r2SCAN+D4 run on PF3NH3 (Cm, No. 8) finished: ρ_calc = 1.70 g cm⁻³, energy relative to competing phases = 148 meV atom⁻¹